Computed values

r2SCAN meta-GGA gives Sb on the Ge site (Sb_Ge) (site 2 of 2) in HfZrGe2O8 [C2] (site fraction 1/4) a net spin magnetisation per cell of 1 μB and a maximum spin magnetic moment on a single atom of 0.270 μB.